First-principles data

Crystal; Space group; Case; Functional; Remark; Result
clean Si(001)-2×1; -; band of the wag of GeH2 bonded to Ge (one mode per cell) at the reacting site after the step Ge2H6(g) → Ge2H5* + H* (at neighbouring atoms of two dimers in one row (bare Si and bare Si)), 2.4 nm² cell; r2SCAN+rVV10; the product may have lower forms; "harmonic frequency ω 506 cm⁻¹; harmonic wavenumber after deuteration (H → D) 359 cm⁻¹"
single H trapped at an O vacancy in amorphous In–Ga–O with an In:Ga cation ratio of 1:5; -; H bound to Ga/In at 1.58/2.16 Å, q = 0, no O closer to H than the one at 2.46 Å; DFT (r2SCAN); a learned potential made the glass; Bader charge on H -0.45 e
CH₃NCH₂ adsorbed on the (010) surface of ScSi with mixed Sc/Si termination (lattice parameters c < a < b); -; -; RPBE//rev-vdW-DF2; "the same calculation in rev-vdW-DF2 missed its lab check on binding energies; the program warned about an electronic state"; "harmonic-oscillator adsorption free energy at 10 Pa, 200 °C 0.14 eV; harmonic-oscillator adsorption free energy at 10 Pa, 300 °C 0.39 eV; harmonic-oscillator adsorption free energy at 10 Pa, 400 °C 0.64 eV"
Si-O bond breaking (Ga silicate cluster: Si(OH)₃-OGa(OH)₂(H₂O), etchant: HF + H₃O⁺, solvent: water); -; associative mechanism, 3 additional explicit waters, preformed etchant complex at 1 mol/L; ωB97M-V/SMD//B3LYP-D4; "this method missed its lab check; the metal has fewer neighbors than in many solids, so may react far more easily than its film; the metal may hold too few waters; forms with a further bridge, which can be much lower, were left out"; "overall free-energy barrier ΔG‡ (25 °C, largest climb from the reactants or any earlier minimum) 52.0 kJ mol⁻¹; log10 of the pseudo-first-order Eyring rate constant per bond in s⁻¹ at 25 °C and 1 mol/L preassociated etchant 3.7"
gaseous Co(CO)2(NO)(NH3)⁺; -; doublet, cation of: amminedicarbonyl(nitrosyl)cobalt; ωB97X-D3(BJ); -; "Hirshfeld charge on Co 0.21 e; minimum Hirshfeld charge on a single CO ligand 0.15 e; maximum Hirshfeld partial charge among the CO ligands 0.16 e; Hirshfeld charge on the nitrosyl ligand 0.15 e; Hirshfeld fragment charge of the coordinated ammonia molecule 0.34 e; Hirshfeld spin density on Co 1.77"
rutile TiO2 with 1 Be for Ti and 1 O vacancy in 8 formula units; -; lowest arrangement found, stress-free, space group P1, the ideal rutile cell's axes a ≤ b; PBEsol on r2SCAN+rVV10 geometries; this method missed its lab check; "clamped-ion permittivity ε∞,a 5.91; optical dielectric constant along the b axis 5.90; high-frequency dielectric constant along c 6.73"
B₂H₆ adsorbed on the hydroxylated monoclinic HfO₂ (1̄11) surface (2.3 terminal OH/nm² and 2.3 bridging OH/nm²); -; coverage 0.76 per nm², reacted: 1 of its B on 1 O, 2 of its H on 1 Hf, rearranged, and in the adsorbate 1 B-H bond opened; RPBE-D3//r2SCAN+rVV10; "not checked against measurements; other products may be lower"; energy change on reactive adsorption of the gas-phase molecule (negative if exothermic) -0.97 eV
fluorinated bixbyite In2O3(111), with 10.1 F per nm²; -; "surface F atom (bonded to 3 In; 1.2 Å below the surface's top heavy atom; one of 4 alike)"; PBEsol ΔSCF on r2SCAN+rVV10 geometries; "its lab check passed, but had no case like this; one of several forms of this termination"; F 1s photoelectron peak position on a vacuum-referenced binding-energy scale calibrated with one experimental line 691.19 eV
reaction MoCl₃I(g) + e⁻ → MoCl₃(g) + I⁻(g); -; -; r2SCAN-D4//ωB97X-D3(BJ); not checked against measurements; 0 K thermochemical limit for the reaction -0.63 eV
bare TiN(100); -; reaction Mo(cht)(CO)3 → Mo(cht)(CO)2* + CO* (Mo(cht)(CO)3 = tricarbonyl(cycloheptatriene)molybdenum), 1.16 nm² cell; RPBE//r2SCAN+rVV10; "r2SCAN+rVV10 missed its lab check on barriers; the adsorbed molecule has a nearly broken bond"; barrier height measured from the adsorbed state 0.91 eV
NH* adlayer on hexagonal MoSi₂(101̄1) (Si termination); -; surface cell area 1.07 nm²; rev-vdW-DF2; "not checked against measurements; the surface itself rearranges"; "adsorbate formation energy averaged over the layer, 13.1 nm⁻², with chemical potentials set by NH₃(g) and H₂(g) -0.46 eV; adsorbate formation energy averaged over the layer, 15.9 nm⁻², with chemical potentials set by NH₃(g) and H₂(g) -0.38 eV"
clean a-Al₂O₃ slab; -; "surface Al atom (bonded to 3 O, and to Cl of the adsorbate; 0.1 Å below the adsorbate-free surface's top heavy atom) beside reacted HCl (split into Cl (on Al) and H (on O)), adsorbate coverage of 0.90 per nm²"; r2SCAN ΔSCF on r2SCAN+rVV10 geometries; "its lab check passed, but had no case like this; one small patch, and a learned potential made the glass; other products may be lower"; "binding energy offset of the aluminum 2p3/2 photoemission peak from the substrate's own peak -0.08 eV; initial-state contribution to the substrate-referenced aluminum 2p3/2 binding-energy shift -0.35 eV; final-state term of ΔEB(Al 2p3/2) relative to the substrate peak 0.27 eV"
clean Cu(111) vs. amorphous SiO₂ with 4.1 OH/nm²; -; "initial uptake of tetraisopropoxohafnium after the inhibitor butanethiol (100 Pa; a full layer wherever it stays), precursor partial pressure 10 Pa"; transition-state theory on rev-vdW-DF2//r2SCAN+rVV10 (no better than guessing on published processes); "this method missed its lab check on sticking probabilities; first steps on ideal surfaces, not a film's selectivity; one patch of a glass that a learned potential made; the limits are for a further step that takes 1 s or no time; the slab has a lower form; this approach missed its lab check on selectivity; uptake on Cu(111) is rough"; "lower limit of log10 r_uptake(Cu(111)) − log10 r_uptake(SiO₂) at 150 °C -43.8; lower limit of log10 r_uptake(Cu(111)) − log10 r_uptake(SiO₂) at 250 °C -37.0; upper limit of the log10 uptake-rate ratio Cu(111)/SiO₂ at 150 °C -33.2; upper limit of the log10 uptake-rate ratio Cu(111)/SiO₂ at 250 °C -28.4"
cubic Cu (copper); Fm3̄m; indium impurity atom on the (111) facet, unreconstructed stepped (332) surface with 11.7 Å wide terraces separated by close-packed, {111}-microfaceted B steps, one In every 7.6 Å along the step direction; RPBE on rescaled PBEsol geometries; "not checked against measurements; sensitive to the k-mesh"; "energy gain on moving from the preferred terrace site to the preferred step site (positive if more stable at the step) 0.14 eV; change in step energy per unit length on moving In from the terrace to the step -18 meV/Å; base-10 logarithm of the occupation of the most favourable step site relative to the most favourable terrace site (dilute Boltzmann approximation, 25 °C) 2.3; base-10 logarithm of the occupation of the most favourable step site relative to the most favourable terrace site (dilute Boltzmann approximation, 200 °C) 1.5; base-10 logarithm of the occupation of the most favourable step site relative to the most favourable terrace site (dilute Boltzmann approximation, 400 °C) 1.0"
aqueous etching reaction in which HF acts with HCl to split the Si–N bond of Si(NH₂)₂(OH)-NHSiH₃ (a model cluster for Si3N4); -; associative mechanism, 3 additional explicit waters, preformed etchant complex at 1 mol/L; ωB97M-V/C-PCM//B3LYP-D4; "this method missed its lab check; the change with temperature is unreliable; probably overstates the barrier, as another protonated group would leave first; ωB97M-V's Si-N barriers are far below those from measured etch rates"; log10 of the pseudo-first-order Eyring rate constant per bond in s⁻¹ at 80 °C and 1 mol/L preassociated etchant 6.2
orthorhombic Pca2₁ Hf₀.₅Zr₀.₅O₂; -; (001) layer under equibiaxial strain of +3%, one Hf₁₆Zr₁₆O₆₄ special quasi-random cell, domain-wall-free switching through Pbcm with oxygen displaced across the cation layers; HSE06 on r2SCAN+rVV10 geometries; not checked against measurements; polarization switching barrier 203.7 meV per formula unit